At the rev-vdW-DF2 level, HCN(a) → CH(a) + N(a) on the Ru(10-11) facet (remark: not checked against measurements) shows a surface reaction energy ΔE, each adsorbate in its own cell of -1.16 eV.